DFT results

r2SCAN run on AgCuGa2O4 (space group P-6m2), -1.2% biaxial strain in the (0001) plane (remark: without LO-TO splitting) finished: maximum zone-center phonon frequency (no LO-TO splitting) = 747 1/cm
HISS run on MnSiO3 (space group R-3), +1.6% biaxial strain in the (0001) plane, other dimensions held (remark: without LO-TO splitting) finished: maximum zone-center phonon frequency (no LO-TO splitting) = 809 1/cm